Compound	Theory	Remark	n-SBH [eV]	p-SBH [eV]
CuInS2 (101) [I-42d] contacted by TiSe2 (0001) [P-3m1]	r²SCAN+rVV10 with HSE06 band edges	this method failed a lab check: a barrier's change between two metals on one substrate	0.572	0.617
BiCuS2 (100) [Pnma] contacted by TiSi2 (010) [Cmcm]	r²SCAN+rVV10 with HSE06 band edges	this method failed a lab check: a barrier's change between two metals on one substrate	0.457	0.745